First-principles data

At the r2SCAN+rVV10 level, triclinic BBiCrPTe6 (P1, #1) (remark: the magnetic order is undecided) shows a largest atomic moment of 3.09 μB, a magnetisation of 0.12 T and a lead of parallel spins over the best other order of 1 meV per magnetic atom. According to r2SCAN+rVV10, monoclinic Ag4As3Zr (P21/m, #11) has a volume of 18.4 Å³ per atom. According to DFT-r2SCAN, a (111)-oriented tetragonal Ca2CuN2Ni surface (P42/mnm, #136) has a surface energy of 1.23 J/m². According to r2SCAN+rVV10, PtC (P-1) has a net magnetic moment of 0.00 μB per atom. At the DFT-r2SCAN level, tetragonal GeScV2 (P4mm, #99) shows a volume of 16.4 Å³ per atom. According to r2SCAN+U, a (0001)-oriented hexagonal Fe3LiO9Pt2 surface (P63/mcm, #193) has a surface energy of 1.18 J/m². At the DFT-r2SCAN level, the (101) surface of GeO2 (P21/c) shows a surface energy of 1.33 J/m². According to DFT-r2SCAN, a (11-1)-oriented monoclinic Ag2BaO8Te2 surface (C2, #5) (remark: perhaps lowered by a distortion) has a surface energy of 0.46 J/m².